With hybrid DFT (HSE06), we obtain for the (010) face of magnesium selenide MgSe$_{2}$ (Pnnm, no. 58) (terminated by Se over Mg, from the bulk band edges) an E$_{vac}$ − E$_{CBM}$ of 3.8 eV.

With DFT (r2SCAN), we obtain for the (210) face of indium aluminum phosphide InAl$_{3}$P$_{4}$ (P$\bar{4}$3m, no. 215) (terminated by In (out of InAl) over P, a half-occupied layer of Al and P, from the bulk band edges) an E$_{vac}$ − E$_{CBM}$ of 3.1 eV.

With hybrid DFT (HSE06), we obtain for the (001) surface of Zr(SO4)2 (Pnma) (ending in half a plane of O over O, SO2, O, Zr, S, O, 2 O, 2 O, O, S, Zr, O, SO2, O and 2 O, from the bulk band edges) an E$_{vac}$ − E$_{CBM}$ of 4.1 eV.

With hybrid DFT (HSE06), we obtain for a (100) slab of KCdGeAs2 (P-1) (K termination above K and 2 As, from the bulk band edges) an E$_{vac}$ − E$_{CBM}$ of 1.6 eV.